Calculated properties

harmonic transition-state theory on optB88-vdW//rev-vdW-DF2 run on the reaction Si3H8* → SiH3SiH2* + SiH3* on Ni/Si-terminated NiSi(111) precovered with 1.9 (Cp) per nm², 1.54 nm² cell (remark: the same calculation in rev-vdW-DF2 missed its lab check on clean surfaces' barriers) finished: log10 of the forward rate coefficient in s⁻¹ at 200 °C = 1.4, log10 of the forward rate coefficient in s⁻¹ at 300 °C = 3.0, log10 of the forward rate coefficient in s⁻¹ at 400 °C = 4.2, log10(k_rev/s⁻¹) at 300 °C, per site at unit coverages = -10.1, log10 of the reactive sticking probability at 300 °C, assuming no blocking by the layer = -7.0
r2SCAN+rVV10 run on chlorinated α-Al2O3(0001) surface with 5.1 terminal Cl/nm² and 5.1 bridging OH/nm², etch step *AlCl + HF(g) → *AlCl-F + H (on 1 O) (HF splitting its H-F bond), simulation box with 1.37 nm² in-plane area finished: d(Al–F) of the new bond in the product = 1.78 Å
HISS + transition-state theory with a kT/h prefactor run on an O vacancy near the interface of amorphous SiO2 on monolayer MoS2, 3.2 Å into the amorphous SiO2 from interface 1, total charge 0, reaction: Si-Si + H2 → Si-H + H-Si (remark: one path at one site in one model; may include a change elsewhere in the stack; not checked against measurements) finished: order of magnitude, log10(k/s⁻¹), of the forward rate with zero-point vibrational energy correction at 125 °C = -18.7, order of magnitude, log10(k/s⁻¹), of the forward rate with zero-point vibrational energy correction at 400 °C = -5.5, base-10 logarithm of the reverse rate constant (s⁻¹) including zero-point energy at 125 °C = -27.8, base-10 logarithm of the reverse rate constant (s⁻¹) including zero-point energy at 400 °C = -10.9
r2SCAN meta-GGA run on an N vacancy with added 2 H near the interface of Si3N4 on the polar faces of GaN, 6.0 Å into the GaN from interface 2, the N face, (000-1), of GaN against Si3N4 (remark: one site in one model; shallow levels aren't counted; its depth differs with its charge) finished: equilibrium charge state with EF = E_VBM of GaN = 3 e, stable charge state for the Fermi level at the GaN conduction band minimum = 1 e
r2SCAN meta-GGA run on a-In–Ga–Zn–O with cation ratio In:Ga:Zn = 1:4:1, Zn atom (bonded to 4 O; 3.13 Å from the defect) at an O vacancy holding one H (charge -1; as H on metal; the missing O was bonded to 1 In, 1 Ga and 1 Zn; nearest metals Zn at 2.2 Å, Ga at 2.2 Å, In at 2.5 Å, Ga at 2.8 Å and Zn at 3.1 Å) (remark: such values missed their lab check; a learned potential made the glass; it may ionize in a larger cell; metals trap two of the electrons, and in HSE06 such forms are almost never as stable as charge +1) finished: C_Q(⁶⁷Zn) = -17.6 MHz, quadrupole asymmetry parameter η = 0.26
HSE06 at r2SCAN's lattice run on cubic yttrium oxide (space group Ia-3, #206), Ca(Y)–N(O) center, charge state +1, C1 symmetry finished: bond length r(N–O) in the defect centre = 1.379 Å
r2SCAN+rVV10 on rev-vdW-DF2 geometries run on bare Ti(0001) surface, ordered monolayer of the amine C18H39N (R-NH2 → RNH2*, R = octadecyl), packing density 4.49 molecules/nm², 1 per supercell (remark: not checked against measurements; r2SCAN+rVV10's magnetism here may be an artefact) finished: substrate workfunction (WF) before SAM deposition = 4.62 eV
ωB97X-D3(BJ) run on gas-phase oxidative addition Rh(C2H4)Cp + HF → RhH(C2H4)CpF finished: ΔS of reaction at 1 bar and 298 K = -141.6 J/(mol K), zero-point vibrational energy contribution to the heat of reaction = 8.4 kJ mol⁻¹